Computed values

Within r2SCAN+rVV10, YN5H27B3 (P6_3, no. 173) is found to have an yttrium electric field gradient (Vzz) of -6.23 ×10²¹ V/m², a η of the EFG at Y of 0.00, a boron electric field gradient (Vzz) of -0.51 ×10²¹ V/m², a η of the EFG at B of 0.99, a magnitude of the B quadrupole coupling constant of 0.499 MHz and a highest zero-field quadrupole resonance frequency of the B nuclei of 0.288 MHz. InTi2Zr (P4/mmm, no. 123) was studied in r2SCAN meta-GGA, where its average volume per atom equals 20 Å³ per atom.